DFT results

formula; space group; theory; remark; energy of mixing from BePbZn2S4 and BePbCd2S4 in the I-42m structure [meV/atom]
BePbZnCdS4; I-4; PET-OMat-S (machine-learned potential); doubtful: the cell and its end members may not have kept one structure; -5.477